Calculated properties

Task: estimate the r2SCAN+rVV10 result for amorphous SiO2-Al2O3-Li2O (molar ratio 76.5:16:7.4) (remark: a learned potential made the glass; this method failed its lab check; its conductivities tend to be low).
Answer: Allen-Feldman thermal conductivity (100 K) 0.484 W/(m K), Allen-Feldman thermal conductivity (150 K) 0.688 W/(m K), Allen-Feldman thermal conductivity (200 K) 0.833 W/(m K), Allen-Feldman thermal conductivity (250 K) 0.939 W/(m K), Allen-Feldman thermal conductivity (400 K) 1.12 W/(m K) and Allen-Feldman thermal conductivity (500 K) 1.19 W/(m K)

Q: What does r2SCAN+rVV10 give for amorphous Se43As40Te17 (remark: a learned potential made the glass; this method failed its lab check; its conductivities tend to be low)?
A: The Allen-Feldman thermal conductivity (100 K) is 0.123 W/(m K), the Allen-Feldman thermal conductivity (150 K) is 0.130 W/(m K), the Allen-Feldman thermal conductivity (200 K) is 0.133 W/(m K), the Allen-Feldman thermal conductivity (250 K) is 0.134 W/(m K), the Allen-Feldman thermal conductivity (400 K) is 0.135 W/(m K) and the Allen-Feldman thermal conductivity (500 K) is 0.136 W/(m K).

Q: What does r2SCAN+rVV10 give for amorphous C0.7H0.3 (2.146 g/cc) (remark: a learned potential made the glass; this method failed its lab check; its conductivities tend to be low)?
A: The Allen-Feldman thermal conductivity (100 K) is 0.387 W/(m K), the Allen-Feldman thermal conductivity (150 K) is 0.665 W/(m K), the Allen-Feldman thermal conductivity (200 K) is 0.926 W/(m K), the Allen-Feldman thermal conductivity (250 K) is 1.15 W/(m K), the Allen-Feldman thermal conductivity (400 K) is 1.64 W/(m K) and the Allen-Feldman thermal conductivity (500 K) is 1.83 W/(m K).

Task: estimate the r2SCAN+rVV10 result for amorphous Zn67Sn33 oxide (remark: a learned potential made the glass; this method failed its lab check; its conductivities tend to be low).
Answer: Allen-Feldman thermal conductivity (100 K) 0.466 W/(m K), Allen-Feldman thermal conductivity (150 K) 0.609 W/(m K), Allen-Feldman thermal conductivity (200 K) 0.705 W/(m K), Allen-Feldman thermal conductivity (250 K) 0.770 W/(m K), Allen-Feldman thermal conductivity (400 K) 0.869 W/(m K) and Allen-Feldman thermal conductivity (500 K) 0.898 W/(m K)

Task: estimate the r2SCAN+rVV10 result for amorphous ZnO-HfO2-In2O3 (molar ratio 76:19.8:4.2) (remark: a learned potential made the glass; this method failed its lab check; its conductivities tend to be low).
Answer: Allen-Feldman thermal conductivity (600 K) 0.848 W/(m K)

Task: estimate the r2SCAN+rVV10 result for amorphous As40S50Se10 (remark: a learned potential made the glass; this method failed its lab check; its conductivities tend to be low).
Answer: Allen-Feldman thermal conductivity (600 K) 0.183 W/(m K)

Q: What does r2SCAN+rVV10 give for amorphous HfO2-Y2O3 (molar ratio 93.6:6.4) (remark: a learned potential made the glass; this method failed its lab check; its conductivities tend to be low)?
A: The Allen-Feldman thermal conductivity (600 K) is 0.989 W/(m K).

Q: What does r2SCAN+rVV10 give for amorphous Se46Te32Sb17Ge5 (remark: a learned potential made the glass; this method failed its lab check; its conductivities tend to be low)?
A: The Allen-Feldman thermal conductivity (100 K) is 0.134 W/(m K), the Allen-Feldman thermal conductivity (150 K) is 0.139 W/(m K), the Allen-Feldman thermal conductivity (200 K) is 0.141 W/(m K), the Allen-Feldman thermal conductivity (250 K) is 0.142 W/(m K), the Allen-Feldman thermal conductivity (400 K) is 0.143 W/(m K) and the Allen-Feldman thermal conductivity (500 K) is 0.144 W/(m K).

Q: What does r2SCAN+rVV10 give for amorphous SiO2-SrO (molar ratio 61:39) (remark: a learned potential made the glass; this method failed its lab check; its conductivities tend to be low)?
A: The Allen-Feldman thermal conductivity (600 K) is 0.706 W/(m K).

Q: What does r2SCAN+rVV10 give for amorphous B0.45N0.45H0.1 (3.070 g/cc) (remark: a learned potential made the glass; the glass is under strong stress; this method failed its lab check; its conductivities tend to be low)?
A: The Allen-Feldman thermal conductivity (100 K) is 0.480 W/(m K), the Allen-Feldman thermal conductivity (150 K) is 0.923 W/(m K), the Allen-Feldman thermal conductivity (200 K) is 1.38 W/(m K), the Allen-Feldman thermal conductivity (250 K) is 1.81 W/(m K), the Allen-Feldman thermal conductivity (400 K) is 2.73 W/(m K) and the Allen-Feldman thermal conductivity (500 K) is 3.10 W/(m K).

Q: What does r2SCAN+rVV10 give for amorphous Al2O3-Ta2O5-HfO2 (molar ratio 39.7:32.8:27.6) (remark: a learned potential made the glass; this method failed its lab check; its conductivities tend to be low)?
A: The Allen-Feldman thermal conductivity (600 K) is 0.984 W/(m K).

Task: estimate the r2SCAN+rVV10 result for amorphous Si0.52N0.34H0.14 (2.393 g/cc) (remark: a learned potential made the glass; this method failed its lab check; its conductivities tend to be low).
Answer: Allen-Feldman thermal conductivity (100 K) 0.383 W/(m K), Allen-Feldman thermal conductivity (150 K) 0.562 W/(m K), Allen-Feldman thermal conductivity (200 K) 0.684 W/(m K), Allen-Feldman thermal conductivity (250 K) 0.768 W/(m K), Allen-Feldman thermal conductivity (400 K) 0.903 W/(m K) and Allen-Feldman thermal conductivity (500 K) 0.946 W/(m K)

Task: estimate the r2SCAN+rVV10 result for amorphous ZnO-SiO2 (molar ratio 73:27) (remark: a learned potential made the glass; this method failed its lab check; its conductivities tend to be low).
Answer: Allen-Feldman thermal conductivity (600 K) 0.751 W/(m K)

Q: What does r2SCAN+rVV10 give for amorphous In2O3-Al2O3-SnO2-ZnO (molar ratio 38.7:29.4:18.5:13.4) (remark: a learned potential made the glass; this method failed its lab check; its conductivities tend to be low)?
A: The Allen-Feldman thermal conductivity (100 K) is 0.409 W/(m K), the Allen-Feldman thermal conductivity (150 K) is 0.555 W/(m K), the Allen-Feldman thermal conductivity (200 K) is 0.661 W/(m K), the Allen-Feldman thermal conductivity (250 K) is 0.736 W/(m K), the Allen-Feldman thermal conductivity (400 K) is 0.856 W/(m K) and the Allen-Feldman thermal conductivity (500 K) is 0.893 W/(m K).

Task: estimate the r2SCAN+rVV10 result for amorphous In2O3-WO3-SiO2 (molar ratio 65.3:21.5:13.2) (remark: a learned potential made the glass; this method failed its lab check; its conductivities tend to be low).
Answer: Allen-Feldman thermal conductivity (100 K) 0.396 W/(m K), Allen-Feldman thermal conductivity (150 K) 0.508 W/(m K), Allen-Feldman thermal conductivity (200 K) 0.583 W/(m K), Allen-Feldman thermal conductivity (250 K) 0.634 W/(m K), Allen-Feldman thermal conductivity (400 K) 0.712 W/(m K) and Allen-Feldman thermal conductivity (500 K) 0.736 W/(m K)

Q: What does r2SCAN+rVV10 give for amorphous Hf0.53Al0.34Sr0.13O0.75N0.64 (remark: a learned potential made the glass; this method failed its lab check; its conductivities tend to be low)?
A: The Allen-Feldman thermal conductivity (100 K) is 0.337 W/(m K), the Allen-Feldman thermal conductivity (150 K) is 0.460 W/(m K), the Allen-Feldman thermal conductivity (200 K) is 0.557 W/(m K), the Allen-Feldman thermal conductivity (250 K) is 0.631 W/(m K), the Allen-Feldman thermal conductivity (400 K) is 0.759 W/(m K) and the Allen-Feldman thermal conductivity (500 K) is 0.801 W/(m K).